Simulation summary

With WC, we obtain for Sr2TiRuO6 (Fm-3m, cubic) (remark: doubtful: it includes the strain energy of another functional's geometry) a mixing enthalpy with respect to Pm-3m SrTiO3 and Pm-3m SrRuO3 of -37.05 meV/atom.